compound & space group & system & functional & remark & result \\
\hline
A15 niobium-germanium & Pm-3n & biaxially strained by +2% in the (110) plane & PET-OMat-S (machine-learned potential) & - & strain energy Es 9.668 meV atom⁻¹; direction-averaged in-plane stress σip (positive for tension) 4.297 GPa \\
Ta2ScLuO8 & Cm & uniaxially strained by -3% along [100] & r2SCAN meta-GGA & - & strain energy Es 8.388 meV atom⁻¹; uniaxial stress σ (positive in tension) -6.011 GPa \\
VCr3Si4 & R3 & +0.8% biaxial strain in the (0001) plane & PET-OMat-S (machine-learned potential) & - & strain energy Es 1.672 meV atom⁻¹; direction-averaged in-plane stress σip (positive for tension) 2.658 GPa \\
VZrSe4 & Pc & biaxially strained by -0.8% in the (001) plane & SevenNet-l3i5 (machine-learned potential) & doubtful: it relaxed to a cell whose proportions differ from the given one's by over 8% & strain energy Es 0.860 meV atom⁻¹; direction-averaged in-plane stress σip (positive for tension) -0.794 GPa \\
Co6MoTi & P-6m2 & (0001)-plane biaxial strain: +2.4%, cell clamped out of plane & r2SCAN meta-GGA & doubtful & strain energy Es 23.90 meV atom⁻¹ \\
L10 NiFe & P4/mmm & +1.5% uniaxial strain along [100] & EAM (force field) & - & strain energy Es 1.498 meV atom⁻¹; uniaxial stress σ (positive in tension) 2.912 GPa \\
hexagonal diamond Si & P63/mmc & -1.5% biaxial strain in the (0001) plane & DFT (PBEsol) & - & strain energy Es 6.607 meV atom⁻¹; direction-averaged in-plane stress σip (positive for tension) -3.538 GPa \\
SrPbTi2O6 & P4/mmm & -2% biaxial strain in the (001) plane & MACE-MPA-0 (machine-learned potential) & - & strain energy Es 10.79 meV atom⁻¹; direction-averaged in-plane stress σip (positive for tension) -7.277 GPa \\
V3TiO6 & R3 & (0001)-plane biaxial strain: +1%, cell clamped out of plane & MACE-MPA-0 (machine-learned potential) & - & strain energy Es 2.867 meV atom⁻¹; direction-averaged in-plane stress σip (positive for tension) 4.169 GPa \\
Cs2HgF4 & I4/mmm & -3% biaxial strain in the (001) plane & DFT-LDA & - & strain energy Es 7.954 meV atom⁻¹; direction-averaged in-plane stress σip (positive for tension) -2.224 GPa \\
TiZrBa2O6 & P4/mmm & biaxially strained by +1.2% in the (001) plane & HSE06 hybrid DFT & doubtful: it includes the strain energy of another functional's geometry & strain energy Es 1.769 meV atom⁻¹ \\
CaRbBr2I & Pmma & under uniaxial strain of +2.4% in the [001] direction, other dimensions fixed & DFT (PBE) & - & strain energy Es 1.868 meV atom⁻¹; uniaxial stress σ (positive in tension) 0.637 GPa \\
zirconium dioxide & P4_2/nmc & under uniaxial strain of +1.6% in the [100] direction, other dimensions fixed & PET-OMAD-S (machine-learned potential) & - & strain energy Es 3.103 meV atom⁻¹; uniaxial stress σ (positive in tension) 5.550 GPa \\
ordered Sn0.75Si0.25O2 & R-3 & biaxially strained by +0.5% in the (0001) plane & rigid-ion Morse (force field) & - & strain energy Es 0.903 meV atom⁻¹; direction-averaged in-plane stress σip (positive for tension) 2.787 GPa \\
In3Ga2P5 & R3m & -3% biaxial strain in the (0001) plane & SevenNet-0 (machine-learned potential) & - & strain energy Es 15.25 meV atom⁻¹; direction-averaged in-plane stress σip (positive for tension) -3.456 GPa \\
cubic zirconium nitride & - & (001)-plane biaxial strain: +2.4%, cell clamped out of plane & PET-OMAD-S (machine-learned potential) & - & strain energy Es 24.18 meV atom⁻¹; direction-averaged in-plane stress σip (positive for tension) 12.93 GPa \\
boron nitride & P-6m2 & biaxially strained by -1.6% in the (0001) plane & rev-vdW-DF2 & - & strain energy Es 16.31 meV atom⁻¹; direction-averaged in-plane stress σip (positive for tension) -18.87 GPa \\
ordered NiGe0.25Si0.75 & Pm & biaxially strained by +3% in the (001) plane & DFT (PBE) & doubtful & strain energy Es 18.26 meV atom⁻¹ \\
ordered Ga0.5Al0.5N & P3m1 & +6.75% [11-20]/[1-100] shear strain & DFT-LDA & - & strain energy Es 18.18 meV atom⁻¹; shear component of the stress tensor 8.062 GPa \\
Ti4H5 & P-42m & biaxially strained by -1.5% in the (001) plane & CHGNet 0.3.0 (machine-learned potential) & - & strain energy Es 0.582 meV atom⁻¹; direction-averaged in-plane stress σip (positive for tension) -0.825 GPa \\
Ni6FeMn & P4/mmm & biaxially strained by +1.6% in the (001) plane & MEAM (force field) & - & strain energy Es 4.264 meV atom⁻¹; direction-averaged in-plane stress σip (positive for tension) 3.696 GPa \\
wurtzite indium antimonide & - & biaxially strained by +2.4% in the (11-20) plane & DFT (PBE) & - & strain energy Es 8.169 meV atom⁻¹; direction-averaged in-plane stress σip (positive for tension) 1.716 GPa \\
Al4NiPt2Co & I4mm & biaxially strained by -1% in the (001) plane & PET-OMat-S (machine-learned potential) & - & strain energy Es 0.569 meV atom⁻¹; direction-averaged in-plane stress σip (positive for tension) -0.741 GPa \\
WHfO5 & Pm & biaxially strained by +4.5% in the (100) plane & MACE-MPA-0 (machine-learned potential) & - & strain energy Es 62.11 meV atom⁻¹; direction-averaged in-plane stress σip (positive for tension) 14.83 GPa \\